Simulation summary

Co$_2$Se$_3$ [P2$_1$/m] by MACE-MPA-0 (machine-learned potential) -> G$_{Hill}$ 35.26 GPa, VRH-averaged elastic modulus E 90.17 GPa, VRH Poisson's ratio 0.279, longitudinal wave velocity of the polycrystalline aggregate 4.147 km/s, aggregate shear-wave velocity V$_S$ 2.298 km/s, Debye temperature derived from elastic moduli 292.8 K
ordered MoS$_{1.75}$Te$_{0.25}$ [P3m1] by r2SCAN+D3(BJ) -> G$_{Hill}$ 39.98 GPa, VRH-averaged elastic modulus E 97.30 GPa, elastic stiffness constant C$_{11}$ 218.8 GPa, elastic stiffness constant C$_{12}$ 53.65 GPa, elastic stiffness constant C$_{13}$ 11.18 GPa, elastic stiffness constant C$_{33}$ 53.97 GPa
AuFeSb$_4$ [P2/m] by PET-OMat-S (machine-learned potential) -> G$_{Hill}$ 31.01 GPa, VRH-averaged elastic modulus E 80.91 GPa, VRH Poisson's ratio 0.305, longitudinal wave velocity of the polycrystalline aggregate 3.571 km/s, aggregate shear-wave velocity V$_S$ 1.893 km/s, Debye temperature derived from elastic moduli 219.4 K
In$_2$Ag$_3$ [P$\bar{3}$m1] by PET-OMat-S (machine-learned potential) -> G$_{Hill}$ 14.66 GPa, VRH-averaged elastic modulus E 40.93 GPa, relative energy vs. the Fddd polymorph -26.76 meV per atom, VRH Poisson's ratio 0.396, longitudinal wave velocity of the polycrystalline aggregate 3.185 km/s, aggregate shear-wave velocity V$_S$ 1.320 km/s
WGe$_4$C$_5$ [R3m] by PET-OMAD-S (machine-learned potential) -> G$_{Hill}$ 110.0 GPa, VRH-averaged elastic modulus E 276.4 GPa, elastic stiffness constant C$_{11}$ 350.6 GPa, elastic stiffness constant C$_{12}$ 114.0 GPa, elastic stiffness constant C$_{13}$ 89.07 GPa, elastic stiffness constant C$_{33}$ 418.5 GPa
ZnSrF$_4$ [Cmcm] by PET-MAD-S 1.6 (machine-learned potential) -> G$_{Hill}$ 25.87 GPa, VRH-averaged elastic modulus E 67.76 GPa, VRH Poisson's ratio 0.310, longitudinal wave velocity of the polycrystalline aggregate 4.557 km/s, aggregate shear-wave velocity V$_S$ 2.393 km/s, Debye temperature derived from elastic moduli 330.4 K
Fe$_6$Mn [C2/m] by MACE-MPA-0 (machine-learned potential) (remark: not the ground state) -> G$_{Hill}$ 69.14 GPa, VRH-averaged elastic modulus E 157.3 GPa, VRH Poisson's ratio 0.138, longitudinal wave velocity of the polycrystalline aggregate 4.386 km/s, aggregate shear-wave velocity V$_S$ 2.844 km/s, Debye temperature derived from elastic moduli 419.9 K
GaV$_2$Ge [P6$_3$/mmc] by DFT (PBEsol) -> G$_{Hill}$ 41.41 GPa, VRH-averaged elastic modulus E 112.5 GPa, elastic stiffness constant C$_{11}$ 144.2 GPa, elastic stiffness constant C$_{12}$ 113.4 GPa, elastic stiffness constant C$_{13}$ 133.1 GPa, elastic stiffness constant C$_{33}$ 178.6 GPa
SnNa$_2$H$_5$F [I4mm] by SevenNet-0 (machine-learned potential) (remark: doubtful: it relaxed to a cell whose proportions differ from the given one's by over 8%) -> G$_{Hill}$ 9.35 GPa, VRH-averaged elastic modulus E 24.75 GPa, elastic stiffness constant C$_{11}$ 45.17 GPa, elastic stiffness constant C$_{12}$ 14.28 GPa, elastic stiffness constant C$_{13}$ 14.56 GPa, elastic stiffness constant C$_{33}$ 34.88 GPa
Ni$_3$As$_2$Te$_2$ [C2/m] by PET-OMat-S (machine-learned potential) -> G$_{Hill}$ 38.91 GPa, VRH-averaged elastic modulus E 102.5 GPa, VRH Poisson's ratio 0.317, longitudinal wave velocity of the polycrystalline aggregate 4.345 km/s, aggregate shear-wave velocity V$_S$ 2.250 km/s, Debye temperature derived from elastic moduli 286.5 K
VZnO$_3$ [R$\bar{3}$] by PET-OMat-S (machine-learned potential) -> G$_{Hill}$ 50.21 GPa, VRH-averaged elastic modulus E 136.4 GPa, elastic stiffness constant C$_{11}$ 256.9 GPa, elastic stiffness constant C$_{12}$ 143.2 GPa, elastic stiffness constant C$_{13}$ 100.2 GPa, elastic stiffness constant C$_{33}$ 248.1 GPa
PbHg$_2$SiP$_4$ [I$\bar{4}$] by r2SCAN meta-GGA -> G$_{Hill}$ 33.32 GPa, VRH-averaged elastic modulus E 85.90 GPa, elastic stiffness constant C$_{11}$ 98.20 GPa, elastic stiffness constant C$_{12}$ 51.69 GPa, elastic stiffness constant C$_{13}$ 54.37 GPa
Ga$_2$Mn$_2$Y$_2$C [C2/m] by PET-OMat-S (machine-learned potential) -> G$_{Hill}$ 52.35 GPa, VRH-averaged elastic modulus E 133.0 GPa, VRH Poisson's ratio 0.271, longitudinal wave velocity of the polycrystalline aggregate 5.183 km/s, aggregate shear-wave velocity V$_S$ 2.906 km/s, Debye temperature derived from elastic moduli 375.9 K
Zn$_4$Cd$_2$SSe$_5$ [Cm] by PET-MAD-S 1.6 (machine-learned potential) -> G$_{Hill}$ 24.36 GPa, VRH-averaged elastic modulus E 64.10 GPa, VRH Poisson's ratio 0.316, longitudinal wave velocity of the polycrystalline aggregate 4.150 km/s, aggregate shear-wave velocity V$_S$ 2.154 km/s, Debye temperature derived from elastic moduli 248.6 K
HgCd3S3Te [P3m1], on the lattice of HgMg3S3Te by DFT (PBEsol) -> G$_{Hill}$ 11.56 GPa, VRH-averaged elastic modulus E 32.85 GPa, elastic stiffness constant C$_{11}$ 88.22 GPa, elastic stiffness constant C$_{12}$ 65.26 GPa, elastic stiffness constant C$_{13}$ 56.30 GPa, elastic stiffness constant C$_{33}$ 95.07 GPa
Au$_2$BaF$_{12}$ [P$\bar{4}$m2] by PET-MAD-S 1.6+D3(BJ) (machine-learned potential) -> G$_{Hill}$ 4.80 GPa, VRH-averaged elastic modulus E 13.22 GPa, elastic stiffness constant C$_{11}$ 22.83 GPa, elastic stiffness constant C$_{12}$ 18.45 GPa, elastic stiffness constant C$_{13}$ 13.65 GPa, elastic stiffness constant C$_{33}$ 23.11 GPa